Calculated properties

A neutral missing In atom (V_In) (site 2 of 6) in In3AlAs4 (space group Cm) (48-atom cell) was studied in N12 (remark: doubtful: the moment doesn't fit the electron count, so bands are partly filled on this k-mesh), where its total spin magnetic moment of the cell equals 0.557 μ_B and its largest local magnetic moment (spin contribution) equals 0.084 μ_B.
Within vdW-DF-cx, ZnCdSe2 (space group Pmn21) is found to have an E_f of -0.53 eV per atom.